Simulation summary

PdSi (Pnma) (0.2 at.% excess Si) was studied in RPBE + transition-state theory with r2SCAN vibrations (remark: the same calculation in r2SCAN missed its lab check on diffusion in compounds; a lower path may exist), where its Ea of Pd net-transport diffusivity (not tracer) at 300 °C, ∥ c equals 2.06 eV, its log10 of the mass-transport (non-tracer) diffusion coefficient of Pd along the c axis in cm²/s at 100 °C equals -29.9, its log10 of the mass-transport (non-tracer) diffusion coefficient of Pd along the c axis in cm²/s at 300 °C equals -20.7 and its log10 of the mass-transport (non-tracer) diffusion coefficient of Pd along the c axis in cm²/s at 400 °C equals -17.9.